DFT results

SrGeF6 (space group Fm-3m), +1.2% biaxial strain in the (111) plane / HSE06 / volume per atom 18.8 Å³ per atom
inverse perovskite InCe3N / MACE-MPA-0 (machine-learned potential) / formation enthalpy -0.83 eV per atom
Sn3La2SiSb2 (space group Fmmm) / HSE06 (remark: doubtful) / N(E) within ~0.4 eV of EF 0.493 states/eV per atom
CuNb4Sc (space group P4/mmm) / r2SCAN / calculated density 7.495 g cm⁻³ / mean nearest-neighbor separation 2.772 Å / a-axis length 2.777 Å / c 13.79 Å / mean first-shell distance at the Nb site 2.993 Å